| Formula | Symmetry | Method | Result |
|---|---|---|---|
| Pd6La2P | R-3m | r2SCAN | unscreened free-electron (Drude) plasma energy 3.54 eV; lowest bare plasma energy over all polarisations 3.20 eV; energy of the lowest-lying plasmon 11.05 eV; solar absorptance αs (opaque) 49 %; light transmittance τv of a 10 nm layer 28 %; spectral width of the indefinite-permittivity range 0.00 eV |
| SnMgCa | P4/nmm | r2SCAN | zz component of the Ca electric-field-gradient tensor in its principal axis system 0.69 ×10²¹ V/m²; EFG asymmetry parameter η at the Ca site 0.00; magnitude of the Ca quadrupole coupling constant 0.685 MHz; max. NQR freq. (Ca) 0.147 MHz; zz component of the Mg electric-field-gradient tensor in its principal axis system -0.28 ×10²¹ V/m²; EFG asymmetry parameter η at the Mg site 0.00 |
| LuB12 | Fm-3m | r2SCAN | absorption cross section per particle volume (C_abs/V) for a small sphere immersed in water, 400 to 700 nm 10 μm²/μm³; absorption cross section per particle volume (C_abs/V) for a small sphere immersed in water, 700 to 1350 nm 18 μm²/μm³ |
| Na3MnF6 | P21/c | r2SCAN+U | zz component of the Mn electric-field-gradient tensor in its principal axis system -9.46 ×10²¹ V/m²; EFG asymmetry parameter η at the Mn site 0.28; magnitude of the Mn quadrupole coupling constant 75.5 MHz; max. NQR freq. (Mn) 22.3 MHz |